Computed values

DFT (PBEsol) gives ScInN2 (I41/amd) an elastic modulus C13 of 138.2 GPa, an elastic modulus C33 of 326.1 GPa and an elastic modulus C44 of 136.6 GPa. r2SCAN meta-GGA predicts that a neutral missing lutetium atom (VLu) in Lu2Pd2Pb (No. 127) (30-atom supercell, referenced to the pure elements) (remark: doubtful) has a formation enthalpy of 3.09 eV. DFT (PBE) gives Al3FeCo2Ni2 (No. 107) a density of electronic states g(E) within roughly 0.4 eV on either side of the Fermi level of 0.579 states/eV per atom, a spin polarisation in the vicinity of the Fermi level of -21.48 % and a maximum local spin moment of 2.792 μB. DFT-LDA predicts that the (110) surface plane of bcc radium (t_film = 17.9 Å) has a workfunction of 2.52 eV. DFT (PBE) gives cadmium on a lattice site (CdZn) in hexagonal close-packed zinc metal (2.78% Cd doping) a density of electronic states g(E) within roughly 0.4 eV on either side of the Fermi level of 0.204 states/eV per atom. r²SCAN+rVV10 predicts that Ge4SSe3 (Pm) has a CBM effective mass of 0.27 m_0. rVV10 predicts that a nanosheet of In5GaSe6 (No. 8) (1-layer) has a computed band-gap energy of 1.26 eV. r2SCAN meta-GGA gives Sc4PdPt3Sb4 (No. 215) a CBM effective mass of 0.95 m_0. DFT (PBE) gives W3Al (No. 71) a density of electronic states g(E) within roughly 0.4 eV on either side of the Fermi level of 0.623 states/eV per atom. DFT (PBEsol) gives the (100) surface plane of magnesium metasilicate (No. 12) (t_film = 12.3 Å) an ionization energy of 7.75 eV. DFT-LDA predicts that the (11-20) surface plane of SrTiNi2Sb2 (No. 160) (t_film = 6.5 Å) has a CBM depth below vacuum of 3.57 eV. r2SCAN meta-GGA predicts that a neutral missing oxygen atom (VO) (site 2 of 4) in ordered Sn0.5Si0.5O2 (No. 7) (24-atom supercell, referenced to the pure elements) has a formation enthalpy of 3.57 eV.